Simulation summary

At the DFT-PBEsol level, cubic ZrNiCuAl in F4̄3m, #216 (under biaxial strain of +0.75% in the (001) plane) shows an atomic volume of 14.3 Å³/atom. According to DFT-r2SCAN, tetragonal NaMgBN₂ in I4̄m2, #119 has a static relative permittivity of 5.7. According to DFT-r2SCAN, orthorhombic HfAuAgZn in Imm2, #44 has an electronic density of states near the Fermi level (within about 0.4 eV) of 0.363 states/eV per atom. At the r²SCAN+rVV10 level, tetragonal Ta₂WNi in P4/mmm, #123 shows a calculated VBM–CBM gap of 0.00 eV.